Calculated properties

rock-salt BaO (space group Fm-3m, #225), K_{Ba}, in the growth limit that most favours this defect by r2SCAN with HSE06 band edges (remark: further charges may be stable) => formation energy with Fermi level in mid gap -0.66 eV
Ba2Y2O5 (space group C2/m, #12), Va_{O}, Wyckoff site 2a, x = 0, y = 0, z = 0 by r2SCAN with HSE06 band edges (remark: further charges may be stable) => emission width at 300 K (hole capture at charge +1) 0.59 eV
4H-SiC (space group P63mc), interstitial Na by r2SCAN with HSE06 band edges => transition level below conduction band (+1/0) 0.05 eV
monoclinic AlNbO4 (space group C2/m), Cl on O's site, site 4i at 0.14 0 0.03 by r2SCAN with HSE06 band edges => zero phonon line (hole capture at charge 0) 4.03 eV, relaxation energy (hole capture at charge 0) 0.59 eV, mean phonon energy (hole capture at charge 0) 99 meV, classical barrier to nonradiative capture (hole capture at charge 0) 5.07 eV, emission peak if radiative (hole capture at charge 0) 3.44 eV, emission width at 300 K (hole capture at charge 0) 0.58 eV
Ba3Bi2(PO4)4 (space group C2/c, #15), Ba_{Bi} by r2SCAN with HSE06 band edges (remark: further charges may be stable) => transition level above valence band (0/-1) 1.50 eV, transition level below conduction band (0/-1) 4.04 eV
Bi3B5O12 (space group Pnma, #62), F_{O}, Wyck. 4c, x/a = 0.34, y/b = 0.25, z/c = 0.15 by r2SCAN+rVV10 with HSE06 band edges => zero phonon line (hole capture at charge 0) 3.50 eV, relaxation energy (hole capture at charge 0) 1.54 eV, mean phonon energy (hole capture at charge 0) 50 meV, classical barrier to nonradiative capture (hole capture at charge 0) 0.62 eV, emission peak if radiative (hole capture at charge 0) 1.96 eV, emission width at 300 K (hole capture at charge 0) 0.76 eV
Sr2ZrIrO6 (space group I4/m, #87), neutral Va_{Zr}, Zr-rich by DFT-r2SCAN => unrelaxed formation energy 11.97 eV, change of net moment 4 μB
Y4PdAu3(001) (space group Pmm2, #25), top layer Y, then Pd by DFT-r2SCAN => work function 3.1 eV
MnP-type NiSi, dilute As impurity by DFT-r2SCAN (remark: it replaces Si; with a chemical potential of -0.31 eV for the replaced atom) => heat of solution from its element 0.43 eV
TeO2(001) (space group C2, #5), top layer a half layer of O, then O and Te by DFT-r2SCAN => surface energy 0.4 J/m2
IrSbTe (space group P2_13, #198), H_{i} by DD-RSH-CAM => transition level above valence band (+1/0) 1.01 eV, transition level below conduction band (+1/0) 0.03 eV
4H-SnS2, Cl_{S}, lattice site 2a (0 0 0.12), growth environment most favourable for its incorporation by r2SCAN+rVV10 with HSE06 band edges (remark: further charges may be stable) => formation energy with Fermi level in mid gap -0.07 eV
Y2RuZn4(001) (space group P4/nmm, #129), top layer 2 Y, then Y by DFT-r2SCAN => work function 2.7 eV
low-BaSi2O5, neutral Va_{Si}, Si-rich by DFT-r2SCAN => formation energy 13.0 eV
TlYTe2(0001) (space group R-3m, #166), top layer a half layer of Tl, then Te by r2SCAN+rVV10 => surface energy 0.3 J/m2
filled skutterudite CeFe4P12 (space group Im-3), C on P's site, in the growth that favours it most by r2SCAN with HSE06 band edges => formation energy with Fermi level in mid gap 3.18 eV
LaPt2Sb2(001) (space group P2_1/m, #11), top layer Pt, then 2 Sb by DFT-r2SCAN => work function 4.7 eV
HP2-SiS2, As_{Si}, at (0.2, 0.13, 0.66) on a 4e lattice site by r2SCAN with HSE06 band edges => transition level above valence band (+1/0) 1.69 eV, transition level below conduction band (+1/0) 2.17 eV, transition level above valence band (0/-1) 2.13 eV, transition level below conduction band (0/-1) 1.73 eV
AuRhS2(11-20) (space group R-3m, #166), top layer AuRhS2, then AuRhS2 by DFT-r2SCAN => outer atoms move out from slab middle (Au) -0.46 Å, outer atoms move out from slab middle (Rh) -0.19 Å, outer atoms move out from slab middle (S) -0.03 Å
CuNiSbS3 (space group P212121), N on S's site, site 4a at 0.21 0.13 0.91, in the growth that favours it most by r2SCAN with HSE06 band edges => formation energy with Fermi level at valence band top (charge +1) 3.08 eV, formation energy with Fermi level at valence band top (charge -1) 3.40 eV
theta-Al2O3, Si_{Al}-Si_{Al} pair by DFT-r2SCAN => binding energy (positive if they attract) (Si_Al(+1) + Si_Al(+1) → Si_Al–Si_Al(+2)) -0.40 eV, binding energy (positive if they attract) (Si_Al(-1) + Si_Al(+1) → Si_Al–Si_Al(0)) 1.46 eV, binding energy (positive if they attract) (Si_Al(-1) + Si_Al(-1) → Si_Al–Si_Al(-2)) 1.24 eV
sillenite Bi12SiO20(310), top layer Bi (out of Bi2O3), then a half layer of O, 3 O, a half layer of O, O, BiO3 (out of Bi2O3) and Bi2O by DFT-r2SCAN => surface energy 0.6 J/m2
PdP2(001) (space group C2/c, #15), top layer a half layer of Pd, then P, from the bulk band edges by DFT-HSE06 => electron affinity 4.5 eV
B6P(10-11) (space group R-3m, #166), top layer P, then B by DFT-r2SCAN => filled surface states above valence top 0.74 eV, empty surface states below conduction bottom 0.47 eV, tensile surface stress averaged over directions 3.1 N/m